According to DFT (r2SCAN), the lead bismuth tantalum oxide Pb₂BiTaO₆ (Amm2, #38) (shear strain of +3.38% between the [001] and [100] directions) has an electron effective mass of 0.59 m_e.